First-principles data

DD-PBE0 on HSE06 geometries gives F replacing O paired with Cl replacing O (FO–ClO) in monoclinic zirconium oxide (space group P2₁/c) (charge +1, spin 1/2, on the O site with 3 Zr at a mean 2.09 Å and the O site with 3 Zr at a mean 2.09 Å, about C1 symmetry, nucleus: Cl with 3 Zr at 2.45 to 2.64 Å, 1 F at 2.61 Å and 3 O at 2.69 to 2.79 Å, part of the defect, 2.45 Å from the atom with the most spin) a ³⁵Cl nuclear quadrupole coupling constant e²qQ/h of 10.3 MHz and a local spin population from Voronoi analysis of 0.022 electrons.